Calculated properties

compound & space group & system & theory & result \\
\hline
SrLaGe4 & No. 119 & neutral Sr vacancy (V_Sr), 30-atom cell & HSE06 & density of states N(E) averaged over approximately E_F ± 0.4 eV 0.261 states/eV per atom \\
MgY2Pd3Al4 & No. 115 & neutral Pd vacancy (V_Pd) (8-fold site), 40-atom cell & LDA & density of states N(E) averaged over approximately E_F ± 0.4 eV 0.596 states/eV per atom \\
MgMo2Si2 & No. 127 & neutral Mg-on-Mo antisite (Mg_Mo), 30-atom cell & r2SCAN-L & density of states N(E) averaged over approximately E_F ± 0.4 eV 0.272 states/eV per atom \\
lead metagermanate (PbGeO3) & No. 221 & - & vdW-DF & density of states N(E) averaged over approximately E_F ± 0.4 eV 0.334 states/eV per atom; G_H 87.26 GPa; polycrystalline Young's modulus (Hill) 211.6 GPa; stiffness matrix element C11 201.5 GPa; stiffness matrix element C12 82.98 GPa; stiffness matrix element C44 113.1 GPa \\
MgSc6Ir5 & No. 12 & - & HSE06 & density of states N(E) averaged over approximately E_F ± 0.4 eV 0.284 states/eV per atom \\
HfTa2VC3 & No. 160 & neutral Ta vacancy (Vac_Ta) (site 1 of 2), 28-atom cell & LDA & density of states N(E) averaged over approximately E_F ± 0.4 eV 0.532 states/eV per atom \\
Hf6PtBi & No. 200 & neutral Bi vacancy (V_Bi), 32-atom cell & r2SCAN & density of states N(E) averaged over approximately E_F ± 0.4 eV 0.864 states/eV per atom \\
W2TiMoSi4 & No. 25 & - & rev-vdW-DF2 & density of states N(E) averaged over approximately E_F ± 0.4 eV 0.510 states/eV per atom \\
CoPd3Si4 & No. 6 & Ni-for-Co substitution (Ni_Co), 1 in 4 & r2SCAN & density of states N(E) averaged over approximately E_F ± 0.4 eV 0.258 states/eV per atom \\
MgPt2In & No. 123 & Zn-for-In substitution (Zn_In), 1 in 8 & r2SCAN & density of states N(E) averaged over approximately E_F ± 0.4 eV 0.254 states/eV per atom \\
La3IrPd2Sn3 & No. 189 & - & r2SCAN & density of states N(E) averaged over approximately E_F ± 0.4 eV 0.427 states/eV per atom \\
δ-Al3Ni2 & - & - & PBEsol & density of states N(E) averaged over approximately E_F ± 0.4 eV 0.276 states/eV per atom \\
ordered Ta0.5Nb0.5Pt2Al5 & No. 65 & - & r2SCAN+rVV10+SOC & density of states N(E) averaged over approximately E_F ± 0.4 eV 0.374 states/eV per atom \\
A15 V3Al & - & Mo-for-Al substitution (Mo_Al), 25% Mo & WC & density of states N(E) averaged over approximately E_F ± 0.4 eV 1.210 states/eV per atom; total magnetic moment per cell 0.004 μB; largest single-site spin moment (m_max) 0.000 μB \\
PdBiS & No. 198 & - & HSE06 & density of states N(E) averaged over approximately E_F ± 0.4 eV 0.319 states/eV per atom \\
titanium trialuminide (TiAl3) & No. 139 & In-for-Al substitution (In_Al) (site 3 of 5), 4.17% In & HSE06 & density of states N(E) averaged over approximately E_F ± 0.4 eV 0.292 states/eV per atom \\